First-principles data

| Formula | Symmetry | Method | Result |
|---|---|---|---|
| SrMo(PO4)2 | No. 2 | r2SCAN+U shifted to the HSE06 gap | long-wavelength limit of the optical refractive index n∞ 1.82; ε∞ 3.30; index of refraction at 589 nm 1.88; birefringence in the long-wavelength limit 0.152; Δn at 589 nm 0.186; direct optical absorption onset E_onset at 1 μm⁻¹ 2.51 eV |
| barium magnesium germanide (Ba2Mg12Ge7) | No. 147 | DFT (r2SCAN) | pressure derivative of the band gap -1.2 meV/GPa; calculated hydrostatic deformation potential of the gap (dE_g/dlnV) 0.06 eV; calculated hydrostatic deformation potential of the lowest direct gap (dE/d ln V) 0.59 eV; B 50.6 GPa |